compound & space group & case & theory & remark & result \\
\hline
TiNbMo2 & F-43m & - & r²SCAN & - & DOS within ~0.4 eV of E$_F$ 1.096 states/eV per atom \\
HfTi$_2$CN$_2$ & P$\bar{3}$m1, trigonal & - & LDA & - & DOS within ~0.4 eV of E$_F$ 0.340 states/eV per atom \\
Cr$_3$Ti$_4$N$_7$ & I4mm, tetragonal & Pb substitutional on Ti (PbTi) (site 2 of 4), dopant: Pb, 25% & optB86b-vdW & not the ground state & DOS within ~0.4 eV of E$_F$ 0.514 states/eV per atom; electron spin polarization in an energy window around E$_F$ 35.76 %; net spin magnetisation per cell 6.916 Bohr magnetons; largest local spin magnetic moment μ$_{spin}$ 2.330 Bohr magnetons \\
Cu$_2$Ni$_5$La$_5$ & C2/m, monoclinic & Sr substitutional on La (SrLa) (11-fold site), 1 out of 15 & WC & - & DOS within ~0.4 eV of E$_F$ 0.699 states/eV per atom \\
A15 IrCr$_3$ & - & - & rMS-RPBEl & - & DOS within ~0.4 eV of E$_F$ 1.316 states/eV per atom \\
ZnRh$_3$La$_2$ & R$\bar{3}$m, rhombohedral & In substitutional on Zn (InZn), 1 out of 4 & r²SCAN+SOC & - & DOS within ~0.4 eV of E$_F$ 0.456 states/eV per atom \\
AlCa$_3$O & Pm$\bar{3}$m, cubic & Ta substitutional on Ca (TaCa), 1 out of 24 & r²SCAN+SOC & doubtful & DOS within ~0.4 eV of E$_F$ 0.416 states/eV per atom \\
Nb$_3$Hf$_5$CN$_7$ & Pm, monoclinic & - & LDA & - & DOS within ~0.4 eV of E$_F$ 0.372 states/eV per atom \\